At the ωB97M-V//ωB97X-D3(BJ) level, the gas-phase ion-pair dissociation e⁻ + NiI2 → NiI⁺ + I⁻ + e⁻ (remark: not checked against measurements; a ground state's spin is unsure) shows a thermochemical threshold energy at 0 K of 7.89 eV.

At the rev-vdW-DF2 level, subsurface C migration toward the (110) surface of W (1.8 C atoms/nm², from its most stable site up to 2.15 Å deep to that on the surface) shows an overall barrier (without zero-point energy) of 1.01 eV, a zero-point correction to the barrier of -0.04 eV and a rate prefactor (300 °C) of 8.9e+12 s⁻¹.

At the PBEsol + Boltzmann transport level, Pt2Al3 (P-3m1) (0001) plane, Al-terminated, no roughness or adsorbates (cut with its top layer 0.97 Å above the next (Pt) layer, primitive surface cell) (remark: the same calculation in r2SCAN missed its lab check on pure metals) shows a diffuseness 1 - p of electron scattering (share of drift momentum lost, 0 if specular) of 0.093, an added resistivity times thickness per surface of a thick film of 1.96 μΩ cm nm, a diffuseness 1 - p of electron scattering (share of drift momentum lost, 0 if specular) (before relaxation) of 0.087 and an added resistivity times thickness per surface of a thick film (if it were fully diffuse) of 21.18 μΩ cm nm.

At the HSE06 on r2SCAN geometries level, B-substituted SiGe (F-43m, 3.12% B occupancy on the Si site, 7.3×10²⁰ cm⁻³) (ordered alloy, periodic array of neutral dopants, at the undoped r2SCAN lattice, no spin-orbit coupling) (remark: not checked against measurements) shows a Fermi level below the valence band edge of 0.294 eV and a Fermi level below the conduction band edge of 1.348 eV.

According to r2SCAN+rVV10, atomic S adsorbed on bare C54-TiSi2(001) (coverage 0.64 per nm²) (remark: the thin slab distorts; the surface is metastable, as it has a lower form) has a deformation energy of the surface of 0.35 eV, an interaction energy of the deformed adsorbate and surface of -5.87 eV, a nonlocal dispersion term of the adsorption energy of -0.16 eV, a zero-point energy change on adsorption of 0.04 eV and a highest harmonic wavenumber of the adsorbate of 442 cm-1.

At the r2SCAN-D4/SMD//B3LYP-D4 with no outer waters level, the aqueous equilibrium [Hf(C2H3O2)(OH)3(H2O)2] + C2H4O2 ⇌ [Hf(C2H3O2)2(OH)2(H2O)2] + H2O (ligand, in any protonation state: acetate) (remark: not checked against measurements, and ωB97M-V/SMD's mean absolute error on binding constants is 8.1 log units) shows a log10 of the equilibrium constant at 25 °C of 2.6.

According to ωB97M-V/SMD//B3LYP-D4, the splitting of the Si–Si bond of the Si model cluster SiH3-SiH3 on reaction with the H2F3⁻ anion under aqueous conditions (3 further explicit waters, etchant at 1 mol/L, associative path) (remark: this method missed its lab check) has a gas-phase electronic part of the Gibbs energy barrier at 25 °C of 28.7 kJ/mol, a continuum solvation part of the Gibbs energy barrier at 25 °C of 17.3 kJ/mol, a zero-point part of the Gibbs energy barrier at 25 °C of -2.3 kJ/mol, a thermal enthalpy part of the Gibbs energy barrier at 25 °C of 1.3 kJ/mol and an entropic (-TΔS) part of the Gibbs energy barrier at 25 °C of 44.7 kJ/mol.

According to B2GP-PLYP-D3(BJ)//ωB97X-D3(BJ), gaseous WF3⁻ (triplet, anion of: tungsten trifluoride) (remark: the singlet is spin-contaminated, so the true gap is probably about twice this) has an electronic energy of the singlet relative to the triplet of 0.39 eV.